According to r²SCAN, monoclinic MgLi₂SiO₄ [P2/c] has a mass density of 3.32 g/cm3, an energy relative to competing phases of 114 meV/atom and an E_coh of 5.32 eV per atom. According to HSE06, orthorhombic Cs₂BeS₂ (cesium beryllium sulfide) [Ibam] has a calculated E_gap of 3.86 eV. According to r²SCAN, monoclinic ZnPtC₃N₃ [P2₁/m] has a net spin moment of 0.00 μ_B/atom. According to r²SCAN, tetragonal Co₅Ni₄Be₁₁ intermetallic [P4/mmm] has a formation energy from the elements of -0.32 eV per atom.